DFT results

r²SCAN molecular dynamics run on (100) surface of silicon, initially bare with p(2×2) buckled dimers, after addition of 13.5 fluorine atoms per square nanometer, one impact of a neutral 35 eV Ar atom, normally incident, aim offset 0.1 Å from the highest Si atom, line passing F (0.8 Å above the top) at 1.30 Å and F (0.6 Å above the top) at 1.50 Å, slab 0 K, at peak projectile force (remark: one trajectory, not a mean) finished: total force on the impinging particle = 56.2 eV/Å, projectile distance to the closest silicon atom = 1.46 angstrom, projectile depth coordinate measured from the host's highest atom (positive into the solid) = -1.33 angstrom, projectile kinetic energy Ek = 7.19 eV
r²SCAN molecular dynamics run on pristine amorphous InGaZnO4 surface, one impact of a neutral 15 eV Ar atom, at normal incidence, lateral offsets 0.86 Å from O (2.0 Å down from the top) and 1.02 Å from Zn (2.0 Å down from the top), surface at 0 K, at F_max on the projectile (remark: one trajectory, not a mean; a learned potential made the glass) finished: total force on the impinging particle = 27.1 eV/Å, projectile distance to the closest zinc atom = 1.66 angstrom, projectile depth coordinate measured from the host's highest atom (positive into the solid) = 0.79 angstrom